At the LAK on r²SCAN geometries level, a Ga atom (bonded to 4 O; 3.88 Å from the defect) at an O vacancy holding one H (charge -1; as H on metal; the missing O was bonded to 2 In and 1 Zn; nearest metals In at 2.0 Å, In at 2.1 Å, Zn at 2.7 Å, Zn at 3.5 Å and In at 3.6 Å) in underdense amorphous InGaZnO₄ of density 5.53 g/cm³ (remark: such values missed their lab check; a learned potential made the glass; it may ionize in a larger cell; metals trap two of the electrons, and in HSE06 such forms are almost never as stable as charge +1) shows a ⁷¹Ga QCC (C_Q) of 19.1 MHz.